Computed values

amorphous indium zinc oxide with an atomic In:Zn ratio of 2:1, In atom (neighbours O at 2.01, 2.12, 2.34, 2.46 and 2.57 Å; H at 1.73 Å; nearest metal Zn at 3.09 Å; 1.73 Å from the defect) at interstitial H (charge -1; as H on metal; nearest metals In at 1.7 Å, Zn at 1.8 Å, In at 2.1 Å, In at 3.3 Å and In at 3.4 Å); LAK on r²SCAN geometries (remark: such values missed their lab check, which had only other elements; a learned potential made the glass; usually not the lowest form at this charge); ¹¹⁵In quadrupolar coupling constant C_Q: -398 MHz; electric field gradient asymmetry parameter: 0.84
V_O defect in amorphous In-Y oxide, In/Y = 5/1, Fermi level at the conduction band minimum, against ½O2; r²SCAN (remark: a learned potential made the glass; not checked against measurements); formation energy spread (1σ) over sites at charge +2: 0.54 eV
WO3 in the amorphous state, reaction W-O + NH3 → W-NH2 + H-O of one molecule with one W-O bond, at one 1.69 Å bond picked as typical, with the attacked W bonded to 6 O, and the leaving O to 1 W, with the molecule beside it, before it reacts; r²SCAN+rVV10 (remark: a learned potential made the glass; other bonds change too; its cells are open ones, with large voids); attacked-W Bader charge: 2.98 e; q_Bader(leaving O): -0.85 e; Bader effective charge of the N atom originating from the molecule: -1.25 e; Bader charge of the transferred hydrogen: 0.52 e
wurtzite ZnO, clean (10-10) surface, ordered monolayer of the sulfonic acid C18H38O3S (R-SO3H → RSO3* + H*, R = octadecyl, H* on a surface anion), 2.39 molecules per nm², 2 per cell; BEEF-vdW on rev-vdW-DF2 geometries (remark: not checked against measurements); ΔE_rxn per molecule (vs uncoated surface + gas, negative if favourable): -3.77 eV
bare GaP (110) surface, reaction As(CH3)3(g) → As(CH3)2* + CH3* (dissociative adsorption; As(CH3)2 goes to the P atom and CH3 to the Ga atom) at two bonded surface atoms (bare Ga and bare P), 1.25 nm² cell; r²SCAN+rVV10 (remark: so low a frequency is only rough); lower bound for the imaginary frequency ν‡ at the saddle point: 195 cm⁻¹
W (wolfram) (No. 229), self-supporting film (orientation (110), thickness 1.12 nm), 5 atomic layers, with 7 O atoms/nm² adsorbed in an ordered layer on the top face, 300 K, current along [1-1-1]; RPBE on rescaled r²SCAN geometries (remark: not checked against measurements); conductance per unit width in the ballistic limit (Fermi energy shifted by -0.2 eV): 11.0 G₀/nm; conductance per unit width in the ballistic limit (Fermi energy shifted by -0.1 eV): 11.0 G₀/nm; conductance per unit width in the ballistic limit (Fermi energy shifted by +0.1 eV): 13.1 G₀/nm; conductance per unit width in the ballistic limit (Fermi energy shifted by +0.2 eV): 13.1 G₀/nm
CoSi2 growth by thermal ALD from cobalt acetylacetonate, Co(acac)2, followed by Si2H6 on a CoSi2(110) surface terminated by both Co and Si, doses: 10 Pa for 2 s then 100 Pa for 10 s, with 5 s purges, acac: acetylacetonate; a mean-field microkinetic model on optB88-vdW//rev-vdW-DF2 (worse than guessing on published processes) (remark: this model missed its lab check; the model has no sink for the precursor's carbon, so any that stays limits growth; no growth of CoSi2, with solid C favoured; that may be false, as this functional puts deposition too far uphill); net areal density of Co atoms added per cycle at 400 °C: 0.00 atoms/nm²; net areal density of Si atoms added per cycle at 400 °C: 0.00 atoms/nm²
α-cristobalite SiO2(101) surface with 4.9 single silanol groups per nm², Y atom (in C10H10Y; bonded to 10 C, and to 2 O of the surface) of the adsorbed product of the step O-H* + YCp3 → O-Y(C5H5)2* + CpH, coverage 0.61 per nm²; r²SCAN+rVV10 (remark: the product may have lower forms); smallest bonded Y–C distance: 2.63 Å; d_max(Y–C): 2.69 Å; shortest Y–O_surf bond distance: 2.20 Å; maximum bond length r_max(Y–O_surf): 2.44 Å; height above the topmost non-hydrogen atom of the adsorbate-free surface: 1.4 Å
TiSi (titanium monosilicide) (No. 62), Os solute, rich limits set by the pure elements or spontaneous vacancies, ignoring other compounds; r²SCAN (remark: this method missed its lab check); Ti-rich equilibrium activation enthalpy of diffusion via V_Ti, with its most stable site as the zero of energy: 8.23 eV; Si-rich equilibrium activation enthalpy of diffusion via V_Ti, with its most stable site as the zero of energy: 4.57 eV
β-phase Si3N4 (10-10) surface functionalized with NH2 at 4.5 groups/nm² and NH at 4.5 groups/nm², etch step (*N)2SiF2 + HF(g) + HF(g) → (*N)SiF3 + *NH + HF(g) (HF breaking the Si-N back bond, with a second HF as the proton's relay; once the site has reacted with 1 HF), 1.32 nm² cell; r²SCAN+rVV10; d(Si–F) of the new bond in the product: 1.65 Å; d(N–H) of the new bond in the product: 1.01 Å
clean GaAs(110) surface, etch step (*As)(*Br)GaBr2 → the surface without it + GaBr3(g) (GaBr3 leaving; once the site has reacted with 3 Br2), 1.35 nm² cell; HSE06-D3(BJ)//r²SCAN+rVV10 (remark: not checked against measurements); ΔE_rxn (to separated products): 1.36 eV
an O vacancy near the interface of Al2SiO5 on GaN(0001), 1.1 Å into the amorphous Al2SiO5 from interface 2, the N face, (000-1), of GaN against Al2SiO5; TASK (remark: one site in one model; a lower structure may be missing; the same calculation in HSE06 missed its lab check); (+2/0) charge transition level above the VBM of GaN: 2.05 eV
tetragonal P4mm PbTiO3(001) ferroelectric capacitor with Pt(001) electrodes under short-circuit boundary conditions, 17 cation planes thick, ending in TiO2, fcc Pt strained to fit the film, abrupt single-domain model, with Al in place of all the outermost cations at its top interface, polarized toward the top interface, reached by spontaneous reversal from the opposite polarity, at the interface that the polarization points away from; r²SCAN+rVV10 (remark: not checked against measurements; the film reconstructed here); d_int (last cation plane of the film to first plane of the electrode): 2.32 Å; buckling Δz of the first electrode plane: 0.00 Å; Bader charge per unit area of the electrode half nearer the interface: 1.33 e/nm²; average Bader charge of the film's outermost O atoms: -1.10 e; z(outermost O) − z(outermost cations) in the film (z pointing outward): 0.23 Å
bare monoclinic ZrO2(-111), recoil ejection of O from the surface, kick 25° from the outward normal at a random open azimuth to the O atom, which has 2 O-Zr bonds to the surface and is outermost, 1.33 nm² cell at 0 K, one trajectory after a recoil of 13.18 eV; r²SCAN molecular dynamics; peak pull-back force F_max(O): 5.52 eV/Å; displacement of O along the outward surface normal at the maximum restoring force: 1.04 Å; zenith angle of the direction of travel as the ejected O clears the surface: 60 degrees; in-plane Ek of the O recoil as it escapes the surface: 2.48 eV; slab KE as O clears the surface: 0.61 eV; maximum atomic displacement in the slab as the O atom clears the surface: 0.41 Å
interstitial H near the interface of amorphous SiO2 on β-Ga2O3(-201), 5.9 Å into the amorphous SiO2 from interface 2, bonded to 1 O at charge +1, bonded to 1 Si at charge -1; HSE (remark: one site in one model); total spin magnetisation in charge state -1: 0.00 μ_B; closest-neighbor bond length of the H atom, to Si, charge state -1: 1.458 Å; IAO charge on the hydrogen atom (q = -1): -0.18 e
GaSb (F-43m), in tension along [110], other stresses relaxed; r²SCAN; dilatation at 1% applied strain in tension: 0.5 %; dilatation at 2.5% applied strain in tension: 1.4 %; dilatation at 5% applied strain in tension: 2.7 %; dilatation at 7.5% applied strain in tension: 3.8 %; dilatation at 10% applied strain in tension: 5.0 %; dilatation at 12.5% applied strain in tension: 6.0 %